At the r²SCAN level, Ca2PdPtH8 (C2/m) shows a volumetric mass density of 5.003 g/cm3, an average nearest-neighbor distance of 1.784 Å, an a of 7.900 Å, a unit cell dimension b of 4.839 Å, a cell parameter along the c axis of 7.767 Å and a ∠(a, c) of the conventional cell of 119.4 degrees.

According to r²SCAN, ordered SrS0.5Te0.5 (R-3m) has a volumetric mass density of 4.291 g/cm3, an average nearest-neighbor distance of 3.141 Å, an a of 4.495 Å, a cell parameter along the c axis of 22.22 Å and an average nearest-neighbor distance at the 6-coordinate Sr site of 3.191 Å.

Measurements on CoS (P63/mmc) find a density of 5.95 g/cm³ and a = 3.37, c = 5.14 Å (β, NiAs type). According to r²SCAN, NiAs-type cobalt(II) sulfide has a volumetric mass density of 6.130 g/cm3, an average nearest-neighbor distance of 2.310 Å, an a of 3.299 Å, a cell parameter along the c axis of 5.232 Å and an average nearest-neighbor distance at the 6-coordinate Co site of 2.310 Å.

At the r2SCAN+D3(BJ) level, Pd2PtTeS5 (Cm) shows a volumetric mass density of 6.716 g/cm3, an average nearest-neighbor distance of 2.413 Å, an a of 11.87 Å, a unit cell dimension b of 3.611 Å, a cell parameter along the c axis of 8.062 Å and a ∠(a, c) of the conventional cell of 95.08 degrees.

According to r²SCAN, MoPd3 (P63/mmc) has a volumetric mass density of 11.59 g/cm3, an average nearest-neighbor distance of 2.696 Å, an a of 5.476 Å, a cell parameter along the c axis of 4.581 Å and an average nearest-neighbor distance at the 12-coordinate Pd site of 2.764 Å.

According to r²SCAN, CaZnGa6 (P4/mmm) has a volumetric mass density of 5.831 g/cm3, an average nearest-neighbor distance of 2.827 Å, an a of 4.516 Å, a cell parameter along the c axis of 7.314 Å and an average nearest-neighbor distance at the 12-coordinate Ca site of 3.121 Å.

At the r2SCAN+D3(BJ) level, Nb2SO3 (Pm) shows a volumetric mass density of 4.955 g/cm3, an average nearest-neighbor distance of 2.108 Å, an a of 5.297 Å, a unit cell dimension b of 3.050 Å, a cell parameter along the c axis of 5.802 Å and a ∠(a, c) of the conventional cell of 108.1 degrees.

According to r²SCAN, ordered MgSe0.5S0.5 (P4/mmm) (3/3 superlattice) has a volumetric mass density of 3.492 g/cm3, an average nearest-neighbor distance of 2.603 Å, an a of 3.775 Å, a cell parameter along the c axis of 15.98 Å, an avg. distance from Se to its 6 NNs of 2.697 Å and an avg. distance from S to its 6 NNs of 2.638 Å.

At the GGA-PBEsol level, Hf4GaPbAs6 (I-42m) shows a volumetric mass density of 10.39 g/cm3, an average nearest-neighbor distance of 2.721 Å, an a of 5.305 Å, a cell parameter along the c axis of 16.36 Å and an average nearest-neighbor distance at the 8-coordinate Ga site of 2.782 Å.

At the GGA-PBEsol level, In2BC2 (I4/mmm) shows a volumetric mass density of 6.601 g/cm3, an average nearest-neighbor distance of 1.783 Å, an a of 3.551 Å, a cell parameter along the c axis of 10.55 Å and an average nearest-neighbor distance at the 5-coordinate In site of 2.467 Å.

According to r²SCAN, ordered Ag2Si0.5Ge0.5O3 (Cm) has a volumetric mass density of 6.335 g/cm3, an average nearest-neighbor distance of 1.870 Å, an a of 6.480 Å, a unit cell dimension b of 9.682 Å, a cell parameter along the c axis of 5.874 Å and a ∠(a, c) of the conventional cell of 116.7 degrees.

At the GGA-PBEsol level, Sb3GaN2As2 (Cmm2) shows a volumetric mass density of 6.003 g/cm3, an average nearest-neighbor distance of 2.233 Å, an a of 7.994 Å, a unit cell dimension b of 8.383 Å, a cell parameter along the c axis of 5.060 Å and a mean distance between the Sb site and its first-shell neighbors of 2.414 Å.

According to r²SCAN, AgAl (P213) has a volumetric mass density of 6.746 g/cm3, an average nearest-neighbor distance of 2.647 Å, an a of 5.102 Å and an average nearest-neighbor distance at the 13-coordinate Ag site of 2.924 Å.

At the r²SCAN level, ZrPdCuSn (F-43m) shows a volumetric mass density of 9.153 g/cm3, an average nearest-neighbor distance of 2.818 Å, an a of 6.508 Å and an average nearest-neighbor distance at the 8-coordinate Zr site of 2.818 Å.

At the GGA-PBEsol level, ordered Cs0.5K0.5LiTe (P-3m1) shows a volumetric mass density of 3.792 g/cm3, an average nearest-neighbor distance of 3.139 Å, an a of 5.014 Å, a cell parameter along the c axis of 8.871 Å and an average nearest-neighbor distance at the 7-coordinate Li site of 3.070 Å.

According to r²SCAN, ordered Ba0.25Sr0.5Ca0.25Se0.75S0.25 (Pm) has a volumetric mass density of 4.239 g/cm3, an average nearest-neighbor distance of 3.066 Å, an a of 7.630 Å, a unit cell dimension b of 4.421 Å, a cell parameter along the c axis of 7.641 Å and a ∠(a, c) of the conventional cell of 109.1 degrees.